First-principles data

Compound & Case & Functional & Remark & Ru 3d5/2 core-level binding energy relative to E_F (calibrated against one experimental peak) [eV] & XPS chemical shift of Ru 3d5/2 from the substrate component [eV] \\
\hline
Ru(0001), with a quarter layer of O in hcp hollows (2×2) & surface Ru atom (bonded to 9 Ru, and to N of the adsorbate; 1.1 Å below the adsorbate-free surface's top heavy atom) beside intact adsorbed imidazole, coverage 0.99 per nm² & PBEsol ΔSCF on r2SCAN+rVV10 geometries & its lab check passed, but had no case like this & 279.77 & -0.23 \\